Calculated properties

compound; space group; case; method; remark; result
Ta3Mo2CrN6; P3m1; -; r²SCAN; -; mean density of states in a window of roughly ±0.4 eV centred on EF 0.419 states/eV per atom
Ti7NbC4; R3m; -; GGA-PBE; -; mean density of states in a window of roughly ±0.4 eV centred on EF 0.571 states/eV per atom
RuCo2NiSi8; R3m; -; GGA-PBEsol; -; mean density of states in a window of roughly ±0.4 eV centred on EF 0.322 states/eV per atom
Co2OS; R-3m; alternating spin-up and spin-down (11-20) planes; GGA-PBEsol; -; "mean density of states in a window of roughly ±0.4 eV centred on EF 1.248 states/eV per atom; largest on-site spin moment 0.820 μB; energy relative to the ferromagnetically initialized state 24.12 meV per Co atom"
Sn2CdO3; P4/nmm; -; DFT-LDA; -; mean density of states in a window of roughly ±0.4 eV centred on EF 0.208 states/eV per atom
Mn3GaN; Pm-3m; no spin; DFT-LDA; -; "mean density of states in a window of roughly ±0.4 eV centred on EF 1.347 states/eV per atom; E − EFM (FM-initialized reference) 64.59 meV per Mn atom"
Ti3B2Si; P6_3/mmc; -; AM05; -; mean density of states in a window of roughly ±0.4 eV centred on EF 0.579 states/eV per atom
Ti4Ta3VC8; C2/m; +2.4% [001] uniaxial strain; DFT-LDA; doubtful: the average over energy may be far from the value at the Fermi level itself, and can even change the other way; mean density of states in a window of roughly ±0.4 eV centred on EF 0.353 states/eV per atom